We ran DD-RSH-CAM on Fe on Y's site in rhombohedral YOF in R-3m and found that its shortest Fe–O separation, defect charge -3 is 1.98 Å and its iron displacement from the lattice site in the -3 charge state is 0.92 Å. When a Fe interstitial in α-niobium dioxide is calculated with HSE06 (remark: this charge state isn't settled), the shortest Fe–O separation, defect charge +6 is 1.96 Å, the shortest Fe–O separation, defect charge +4 is 1.90 Å, the shortest Fe–O separation, defect charge +3 is 1.98 Å, the shortest Fe–O separation, defect charge +1 is 1.98 Å and the shortest Fe–O separation, defect charge 0 is 1.99 Å. We ran HSE06 on interstitial Fe in Dy2O3 in Ia-3 and found that its shortest Fe–O separation, defect charge +3 is 1.84 Å, its shortest Fe–O separation, defect charge +2 is 2.06 Å, its shortest Fe–O separation, defect charge +1 is 2.26 Å, its shortest Fe–O separation, defect charge 0 is 2.32 Å and its shortest Fe–O separation, defect charge -1 is 1.98 Å. We ran r2SCAN on Fe on Ta's site in Aurivillius-phase SrBi2Ta2O9 in Cmc21 and found that its shortest Fe–O separation, defect charge -2 is 1.89 Å, its iron displacement from the lattice site in the -2 charge state is 0.07 Å, its shortest Fe–O separation, defect charge -3 is 1.96 Å and its iron displacement from the lattice site in the -3 charge state is 0.05 Å. We ran r2SCAN on a Fe interstitial in tetragonal zirconium dioxide and found that its shortest Fe–O separation, defect charge -1 is 2.04 Å and its shortest Fe–O separation, defect charge -2 is 1.93 Å.